Simulation summary

1. acetic acid adsorbed on β-Si3N4(0001) with 6.0 Cl and 6.0 NH per nm², undissociated, 0.67 molecules/nm²: ωB97M-V//r²SCAN+rVV10 (remark: not checked against measurements) adsorption energy (negative if bound) -0.31 eV
2. near-interface H interstitial in HfSiO$_4$/Si(001), 0.1 Å into the amorphous HfSiO4 from interface 2, the lower (001) face of Si against HfSiO4, bonded to 2 Si at charge +1, bonded to 1 Si at charge -1: TASK (remark: one site in one model; the same calculation in HSE06 missed its lab check) E$_t$ − E$_v$ (+1/-1), Si 0.45 eV
3. amorphous HfO$_2$ surface at a coverage of 6.7 F atoms per nm², F atom (bonded to C, and to Hf of the surface) of intact adsorbed CHF3, surface coverage 0.84 nm⁻²: r²SCAN+rVV10 (remark: one small patch, and a learned potential made the glass; the surface is metastable, as it has a lower form) F–C bond length 1.38 Å, interatomic distance of the F-Hf bond (adsorbate to substrate) 2.52 Å, height above the topmost non-hydrogen atom of the adsorbate-free surface -1.4 Å
4. amorphous In-Ga-Zn oxide (In:Ga:Zn = 10:1:1), O atom (bonded to 3 In and 1 Ga at 1.99 to 2.48 Å), defect-free, quenched sample 6: r2SCAN meta-GGA (remark: such values missed their lab check; a learned potential made the glass; the sign means little, as η is near 1) ¹⁷O C_Q -3.01 MHz, η$_Q$ 0.98
5. Si–Si bond rupture in aqueous medium with OH⁻ as the etching species (silicon represented by the cluster SiH$_2$(SiH$_3$)–SiH$_3$), microsolvated by 4 extra waters, 1 mol/L etchant, associative route: ωB97M-V/C-PCM//B3LYP-D4 (remark: this method missed its lab check) Gibbs free energy of activation ΔG‡ at 25 °C for the greatest climb from the reactants or any previously reached minimum 48.7 kJ/mol, per-bond log10 TST rate (rate in s⁻¹) for 1 M etchant at T = 25 °C 4.3
6. AlN(0001), with OH on three in four of the top Al atoms and H2O on the rest, N atom (bonded to 2 C and Hf; accepting an H bond from O; one of 3 alike) of intact adsorbed Hf(NMe2)4, coverage 1.00 per nm²: r²SCAN ΔSCF on r²SCAN+rVV10 geometries (remark: not checked against measurements; the slab has an unscreened polarization field; the surface is metastable, as it has a lower form; at best metastable, as a reacted form is lower) N 1s ΔBE (ref.: N bound to 2 C and 1 Hf in gaseous Hf[N(CH3)2]4) -0.38 eV, N 1s binding-energy shift excluding final-state relaxation (reference: N bonded to 2 C and Hf in the gas-phase Hf(NMe2)4 precursor) 0.52 eV, N 1s final-state shift referenced to N bonded to 2 C and Hf in gaseous TDMAHf -0.90 eV
7. amorphous InGaZnO$_4$ surface model (OH coverage = 6.9 nm⁻²), band of the rock of CH3 bonded to N (mixed with the umbrella of CH3 bonded to Si; the highest in wavenumber of 4 such; one mode per cell) at the reacting site before the step O-H* + O-SiMe2(NMe2)* → (O)2SiMe2* + HNMe2 (earlier: SiMe2(NMe2)2 binds at O-H and loses NMe2 as HNMe2), simulation cell of 1.2 nm²: r²SCAN+rVV10 (remark: one small patch, and a learned potential made the glass) portion of the band attributable to the stated motion 56 %
8. IrO$_2$ (space group P4$_2$/mnm), Rh$_\text{O}$, chemical-potential range limited by precipitation of the pure elements or by vacancies forming spontaneously, without other compounds as competing phases: PBEsol on r²SCAN geometries (remark: not checked against measurements) solution energy of Rh under Ir-rich conditions, relative to bulk Rh 5.19 eV, solution energy of Rh under O-rich conditions, relative to bulk Rh 6.52 eV
9. α-cristobalite SiO$_2$(101) slab bearing 4.9 single silanols (≡Si-OH) per square nanometer of surface, band of the Si-O stretch of O bonded to Ru and Si (one mode per cell) at the reacting site before the step O-Ru(EtCp)* + N2H4 → O-Ru(NHNH2)* + EtCpH (earlier: Ru(EtCp)(dmpd) binds at O-H and loses dmpd as Hdmpd; dmpd = 2,4-dimethylpentadienyl), simulation cell of 1.6 nm²: rev-vdW-DF2 avg. bond length (stretching bonds) 1.604 Å
10. AlRu (space group Pm-3m), Re$_\text{Ru}$, chemical-potential range limited by precipitation of the pure elements or by vacancies forming spontaneously, without other compounds as competing phases: PBEsol on r²SCAN geometries (remark: not checked against measurements) solution energy of Re under Ru-rich conditions, relative to bulk Re 1.24 eV, solution energy of Re under Al-rich conditions, relative to bulk Re -0.02 eV
11. ferroelectric o-phase (Pca21) Hf$_{0.5}$Zr$_{0.5}$O$_2$ (111) layer between two grounded Ru (0001) contacts, 6 cation planes thick, ordered alloy, hcp Ru strained to fit the film, abrupt single-domain model, polarization counted from cubic fluorite, with Ta in place of the metal of the electrode's first plane at its top interface: TASK on r²SCAN+rVV10 geometries (remark: not checked against measurements; an electrode reconstructed; such voltages were far off in lab checks, mostly with the wrong sign) built-in voltage V$_{bi}$ (top minus bottom electron barrier, D = 0) -0.69 V
12. Zr in place of one Si atom in the top plane of the Si-terminated Mo3Si(110) surface: RPBE on rescaled rev-vdW-DF2 geometries (remark: the same calculation in rev-vdW-DF2 missed its lab check on pure metals) reaction energy ΔE for host + Zr(s) → Zr-substituted host + Si(s) 1.39 eV, energy of segregation from the corresponding site 3.2 Å deep to this site (negative if favorable) -0.83 eV
13. 2H-WSe2 (P63/mmc) with O on 1% of the Se sites (3.2×10²⁰ cm⁻³), bulk layered crystal, periodic array of neutral dopants, at the undoped r2SCAN+rVV10 lattice, no spin-orbit coupling: r²SCAN on r²SCAN+rVV10 geometries (remark: not checked against measurements) zone-folding-corrected conduction-band group velocity relative to the undoped band's, at the Fermi level that one electron per dopant would give 0.97, spectral weight of the unfolded conduction band at the level corresponding to one electron per dopant 98 %, proportion of conduction-band wavefunction weight on O sites at E$_F$ assuming one electron per dopant 0.2 %, projection of the pristine host conduction band onto the atom the dopant replaces, at the Fermi energy assuming one electron per dopant 0.3 %
14. initially bare 4H-SiC(11-20), after adsorbing 18.6 H per nm², 1.07 nm² cell: RPBE//r²SCAN+rVV10 (remark: a rebuilt layer, which a real surface needn't reach; r2SCAN+rVV10 missed its lab check on level shifts) vacuum-level shift ΔE$_{vac}$ from the unmodified surface, with the slab-interior potential as reference -0.77 eV
15. Al$_3$Ni$_2$ (space group P-3m1), F$_\text{i}$, after kicking one nickel atom out of its site: r2SCAN meta-GGA defect relaxation volume (180-site supercell) 6.8 Å³, distance from the point-defect atom to the closest aluminum atom 1.78 Å, net atomic charge of the F defect atom from Bader analysis -1.03 e
16. cubic BAs (space group F-43m), Si$_\text{As}$–V$_\text{B}$ complex, charge -2, atom: As with 3 B at 2.06 to 2.10 Å, 2.0 Å from the defect: PBEsol ΔSCF on r²SCAN geometries (remark: such values missed their lab check; one k-point can split like atoms by about 0.3 eV) As 3d core-level shift relative to the perfect crystal -1.93 eV